First-principles data

Crystal; Symmetry; Case; Method; Isotropic surface stress f (tensile positive) [N/m]
CrF4 (chromium(IV) fluoride); C2/c; (310) surface, F-terminated, with half a plane of F, F, half a plane of F, F, F, Cr2F, 2 F, half a plane of F, F, 2 Cr, 3 F, half a plane of F and F beneath; r2SCAN+U+rVV10; 0.0